First-principles data

When ZrHf3O8 (C222) is calculated with hybrid DFT (HSE06), the theoretical smallest direct gap is 5.899 eV.

When Hf3Mo2CrN6 (P3m1) is calculated with DFT (PBEsol) (remark: not the ground state), the average DOS within approximately ±0.4 eV of the Fermi level is 0.421 states/eV per atom, the spin polarization near the Fermi level is 6.38 % and the maximum local spin moment is 1.656 μ_B.